{"compound": "SrLaCo", "space_group": "Cmcm", "system": "(001) surface, 9.8 Å film", "method": "r²SCAN+SOC", "remark": "doubtful: it includes the strain energy of another functional's geometry", "surface energy [J m-2]": 0.53}
{"compound": "TiW3 intermetallic", "space_group": "R-3m", "system": "(0001)-oriented surface, thickness t = 4.6 Å", "method": "EAM (force field)", "surface energy [J m-2]": 2.85}